DFT results

crystal  symmetry  theory  result  experiment
Ni2AgTeO6  P1, triclinic  r²SCAN+U  band gap pressure coefficient -7.3 meV/GPa; calculated band gap volume deformation potential 1.10 eV; calculated direct-gap volume deformation potential aV 1.65 eV; logarithmic volume derivative of the magnetic moment 0.13; modulus of hydrostatic compression 151 GPa  -
CoSr2LiN2  P4_2/mnm, tetragonal  r2SCAN meta-GGA  band gap pressure coefficient -3.3 meV/GPa; calculated band gap volume deformation potential 0.23 eV; logarithmic volume derivative of the magnetic moment 0.30; modulus of hydrostatic compression 69.7 GPa  -
InMgLaGe2  P3m1, trigonal  r2SCAN meta-GGA  band gap pressure coefficient -12.4 meV/GPa; calculated band gap volume deformation potential 0.77 eV; calculated direct-gap volume deformation potential aV -2.04 eV; modulus of hydrostatic compression 62.1 GPa  -
C7H4OCl2  P2_1, monoclinic  r²SCAN+rVV10  band gap pressure coefficient -188 meV/GPa; calculated band gap volume deformation potential 2.22 eV; calculated direct-gap volume deformation potential aV 1.95 eV; modulus of hydrostatic compression 11.8 GPa  -
Cu2Mn2Sr3Sb4  P-3m1, trigonal  r²SCAN+rVV10  band gap pressure coefficient -36.4 meV/GPa; calculated band gap volume deformation potential 1.85 eV; calculated direct-gap volume deformation potential aV 0.16 eV; logarithmic volume derivative of the magnetic moment 0.19; modulus of hydrostatic compression 50.8 GPa  -
Be3SrO4  P-62c, hexagonal  r2SCAN meta-GGA  band gap pressure coefficient 23.1 meV/GPa; calculated band gap volume deformation potential -3.41 eV; calculated direct-gap volume deformation potential aV -3.41 eV; modulus of hydrostatic compression 148 GPa  -
Mg2Ga2SeS4  P-3m1  r²SCAN+rVV10  band gap pressure coefficient 66.3 meV/GPa; calculated band gap volume deformation potential -2.82 eV; calculated direct-gap volume deformation potential aV -2.82 eV; modulus of hydrostatic compression 42.6 GPa  -
Sr6N3I2Cl  P-3m1  r²SCAN+rVV10  band gap pressure coefficient -37.8 meV/GPa; calculated band gap volume deformation potential 1.91 eV; calculated direct-gap volume deformation potential aV 1.91 eV; modulus of hydrostatic compression 50.6 GPa  -
scandium(III) selenide  R-3c, rhombohedral  r2SCAN meta-GGA  band gap pressure coefficient -18.1 meV/GPa; calculated band gap volume deformation potential 1.30 eV; calculated direct-gap volume deformation potential aV 1.41 eV; modulus of hydrostatic compression 71.9 GPa  -
SrMoAsO6  P312  r²SCAN+U  band gap pressure coefficient -1.5 meV/GPa; calculated band gap volume deformation potential 0.14 eV; calculated direct-gap volume deformation potential aV -0.08 eV; logarithmic volume derivative of the magnetic moment 0.15; modulus of hydrostatic compression 94.9 GPa  -
iron(II) sulfide  Cmme, orthorhombic  r²SCAN+rVV10  band gap pressure coefficient -61.7 meV/GPa; calculated band gap volume deformation potential 1.62 eV; calculated direct-gap volume deformation potential aV 1.38 eV; logarithmic volume derivative of the magnetic moment 0.21; modulus of hydrostatic compression 26.3 GPa  FeS (phase not stated): bulk modulus 73 GPa
C5H8S2  P2_1/c, monoclinic  r²SCAN+rVV10  band gap pressure coefficient -83.1 meV/GPa; calculated band gap volume deformation potential 1.05 eV; calculated direct-gap volume deformation potential aV 0.89 eV; modulus of hydrostatic compression 12.7 GPa  -
B2SeS2  I4_1md, tetragonal  r2SCAN meta-GGA  band gap pressure coefficient -5.6 meV/GPa; calculated band gap volume deformation potential 0.42 eV; calculated direct-gap volume deformation potential aV 0.42 eV; modulus of hydrostatic compression 75.8 GPa  -
La4O4Se3  Amm2  r2SCAN meta-GGA  band gap pressure coefficient -16.1 meV/GPa; calculated band gap volume deformation potential 1.29 eV; modulus of hydrostatic compression 80.3 GPa  -
C9H7BrN2O4  P2_1, monoclinic  r²SCAN+rVV10  band gap pressure coefficient -157 meV/GPa; calculated band gap volume deformation potential 1.92 eV; calculated direct-gap volume deformation potential aV 1.88 eV; modulus of hydrostatic compression 12.2 GPa  -
AlCrF5  Immm  r²SCAN+U  band gap pressure coefficient -4.0 meV/GPa; calculated band gap volume deformation potential 0.42 eV; calculated direct-gap volume deformation potential aV 0.35 eV; logarithmic volume derivative of the magnetic moment 0.01; modulus of hydrostatic compression 106 GPa  -